DFT results

Compound  Case  Theory  Distance from the Ni centre to the nearest ligand O atom [angstrom]  Longest center-to-ligand Ni–O distance [angstrom]  O-Ni-O bond angle (min.) [deg]  max. bond angle O-Ni-O [deg]
gaseous Ni(OH)(acac)⁻  doublet, anion of: (acetylacetonato)(hydroxo)nickel  ωB97X-D3(BJ)  1.872  2.025  89  135